{"compound": "a-ZrO2", "system": "chromium dopant on a zirconium site (Cr(Zr)), site-averaged", "method": "DFT (r2SCAN)", "remark": "the same calculation in HSE06 failed its lab check; a learned potential made the glass", "(−/0) defect level above the top of the valence band [eV]": 1.44, "(2−/−) defect level above the top of the valence band [eV]": 3.34, "(0/2+) defect level above the top of the valence band [eV]": 0.50}
{"compound": "Ba1 O3 Sr2", "space_group": "P-3m1, trigonal", "system": "gadolinium dopant on a strontium site (Gd(Sr)), optimal growth conditions for forming the defect", "method": "r2SCAN with HSE06 band edges", "remark": "further charges may be stable", "charge-state +1 formation energy (EF at the VB maximum) [eV]": -3.66, "charge-state 0 formation energy (EF at the VB maximum) [eV]": 0.49}
{"compound": "Bi2Te3-type indium(III) telluride", "system": "electrons", "method": "HSE06 with spin–orbit coupling", "thermopower at 300 K for a doping level of 1e+18 cm⁻³ [μV K⁻¹]": 8, "thermopower at 300 K for a doping level of 1e+19 cm⁻³ [μV K⁻¹]": 8, "thermopower at 300 K for a doping level of 1e+20 cm⁻³ [μV K⁻¹]": 8, "thermopower at 300 K for a doping level of 1e+21 cm⁻³ [μV K⁻¹]": -6}
{"compound": "As2 Ba1 Cu4", "space_group": "R-3m, rhombohedral", "system": "holes", "method": "r2SCAN with spin–orbit coupling", "remark": "The undoped crystal's own electrons and holes change the coefficient by 10 μV/K or more up to 10²¹ per cm³ at 300 K, up to 10²¹ at 600 K and up to 10²¹ at 900 K, and the second set's often at heavier doping and lower temperature too. Those values, of which some even have their sign reversed, hang on the overlap, and on giving electrons and holes the same relaxation time. r2SCAN can close a real gap", "thermopower at 900 K for a doping level of 1e+18 cm⁻³ [μV K⁻¹]": -4, "thermopower at 900 K for a doping level of 1e+19 cm⁻³ [μV K⁻¹]": -4, "thermopower at 900 K for a doping level of 1e+20 cm⁻³ [μV K⁻¹]": -3, "thermopower at 900 K for a doping level of 1e+21 cm⁻³ [μV K⁻¹]": 5}
{"compound": "Fe1 Ni1 Sb2 Ti2", "space_group": "R3m, rhombohedral", "system": "electrons", "method": "HSE06 with spin–orbit coupling", "maximum S²σ/τ at 300 K [×10¹⁰ W/(m K² s)]": 35, "maximum S²σ/τ at 600 K [×10¹⁰ W/(m K² s)]": 53, "maximum S²σ/τ at 900 K [×10¹⁰ W/(m K² s)]": 55}
{"compound": "Cs1 F1 O7 P2 Si1", "space_group": "P2_1, monoclinic", "method": "DFT (r2SCAN)", "rms atomic displacement of cesium per Cartesian direction at 298 K [angstrom]": 0.139, "rms atomic displacement of silicon per Cartesian direction at 298 K [angstrom]": 0.080, "rms atomic displacement of phosphorus per Cartesian direction at 298 K [angstrom]": 0.079, "rms atomic displacement of oxygen per Cartesian direction at 298 K [angstrom]": 0.102, "rms atomic displacement of fluorine per Cartesian direction at 298 K [angstrom]": 0.109}
{"compound": "Sr3Au2", "space_group": "P4/mbm", "method": "DFT (r2SCAN)", "Au-site Vzz [×10²¹ V/m²]": -8.54, "electric field gradient asymmetry η at the gold nucleus": 0.24, "abs(CQ) for Au [MHz]": 113, "highest NQR transition frequency for Au [MHz]": 57.0}
{"compound": "Ag(001)–Mo2C(101) interface", "method": "r2SCAN+rVV10", "work of separation [J/m2]": 2.39, "metal–substrate work of adhesion Wa (not exceeding 2σ_metal) [J/m2]": 2.39, "equilibrium wetting angle θeq [deg]": 32}
{"compound": "Ag2 O12 Sr1 V4", "space_group": "P4/nbm, tetragonal", "system": "holes", "method": "r2SCAN with spin–orbit coupling", "remark": "The holes are so heavy that they may hop rather than move in bands, which the calculation assumes", "maximum S²σ/τ at 300 K [×10¹⁰ W/(m K² s)]": 4.8, "maximum S²σ/τ at 600 K [×10¹⁰ W/(m K² s)]": 4.5, "maximum S²σ/τ at 900 K [×10¹⁰ W/(m K² s)]": 3.8}
{"compound": "O8 Sr6 Ti1", "space_group": "Fm-3m, cubic", "system": "cobalt dopant on a titanium site (Co(Ti))", "method": "r2SCAN with HSE06 band edges", "remark": "further charges may be stable", "(3−/2−) defect level below the bottom of the conduction band [eV]": 0.25}
{"compound": "CeCuPH", "space_group": "P-3m1", "method": "DFT (r2SCAN)", "mean Bader charge on cerium atoms [e]": 1.68, "mean Bader charge on copper atoms [e]": 0.05, "mean Bader charge on phosphorus atoms [e]": -1.20, "mean Bader charge on hydrogen atoms [e]": -0.53}
{"compound": "rubidium hexaiodoplatinate", "space_group": "Fm-3m, cubic", "system": "holes", "method": "HSE06 with spin–orbit coupling", "thermopower at 300 K for a doping level of 1e+18 cm⁻³ [μV K⁻¹]": 570, "thermopower at 300 K for a doping level of 1e+19 cm⁻³ [μV K⁻¹]": 373, "thermopower at 300 K for a doping level of 1e+20 cm⁻³ [μV K⁻¹]": 190, "thermopower at 300 K for a doping level of 1e+21 cm⁻³ [μV K⁻¹]": 91}
{"compound": "Ag1 Mn1 O6 Pt1", "space_group": "C2/c, monoclinic", "method": "DFT (r2SCAN)", "Mn spin moment magnitude (with SOC) [μ_B]": 2.32, "Pt spin moment magnitude (with SOC) [μ_B]": 0.12}
{"compound": "Au1 Br6 I2 Tl1", "space_group": "P-1, triclinic", "system": "197Au Mössbauer spectrum", "method": "r2SCAN+rVV10", "quadrupole splitting (QS) at the Au site [mm/s]": -0.55, "Au-site Vzz [×10²¹ V/m²]": -5.04, "electric field gradient asymmetry η at the gold nucleus": 0.39}
{"compound": "Au1 K1 Se3 Th1", "space_group": "Cmcm, orthorhombic", "method": "r2SCAN+rVV10", "abs(CQ) for Au [MHz]": 125, "highest NQR transition frequency for Au [MHz]": 64.2}
{"compound": "Y3InAl3", "space_group": "C2/m", "method": "DFT (r2SCAN)", "electric field gradient asymmetry η at the indium nucleus": 0.46}
{"compound": "Cu10 S13 Te4", "space_group": "Cm, monoclinic", "system": "tellurium-site vacancy (V(Te)), Wyckoff position 2a (0.7, 0, 0.47)", "method": "hybrid DFT (HSE06)", "remark": "further charges may be stable", "(0/+) defect level above the top of the valence band [eV]": 0.30, "(0/+) defect level below the bottom of the conduction band [eV]": 0.95}
{"compound": "Ti/InGaP2(110) stack", "method": "r2SCAN with HSE06 band edges", "remark": "this method failed a lab check: a barrier's change between two contacts on one III–V crystal; this method failed a lab check: a barrier's change between two nitrides or other such compounds on Si or Ge", "barrier height ΦBn [eV]": 0.86, "barrier height ΦBp [eV]": 0.87}
{"compound": "Fe1 Ga1 Ti2", "space_group": "P4/mmm, tetragonal", "method": "r2SCAN with spin–orbit coupling", "MAE density [MJ/m³]": -0.017, "magnetocrystalline anisotropy (MCA) [meV per magnetic atom]": -0.0060}
{"compound": "Co1 Nb1 Ru1 Zn1", "space_group": "F-43m, cubic", "method": "DFT (r2SCAN)", "remark": "The state that began with all its spins parallel has moments of quite other sizes, and lies 22 meV per spin above this order in r2SCAN, which is far less than in the model. So its spins don't follow the model, and none of these values can be relied on", "mean spins by Hirshfeld partitioning (Co) [μB]": 0.95}
{"compound": "Ba2 Mn1 Se3", "space_group": "Cmcm, orthorhombic", "method": "r2SCAN with spin–orbit coupling", "MAE density [MJ/m³]": 0.019, "magnetocrystalline anisotropy (MCA) [meV per magnetic atom]": 0.023}
{"compound": "B2 Gd1 Os1", "space_group": "Pnma, orthorhombic", "method": "DFT (r2SCAN)", "abs(CQ) for Os [MHz]": 395, "highest NQR transition frequency for Os [MHz]": 212, "B-site Vzz [×10²¹ V/m²]": 0.24}
{"compound": "rhombohedral LAO", "space_group": "R-3c, rhombohedral", "system": "calcium-calcium pair (Ca(La)–Ca(La))", "method": "hybrid DFT (HSE06)", "binding energy Eb (positive = bound) for EF at midgap [eV]": -0.16, "binding energy Eb (positive = bound) for EF at the CBM [eV]": -0.16}
{"compound": "La1 O3", "space_group": "Cmcm, orthorhombic", "method": "r2SCAN shifted to the HSE06 gap", "photon energy hν at the 10 per micron onset of direct absorption [eV]": 2.15, "direct-transition absorption coefficient α(589 nm) [per μm]": 9.6, "ideal solar cell efficiency η (thickness L = 0.5 μm, direct absorption) [%]": 23.1}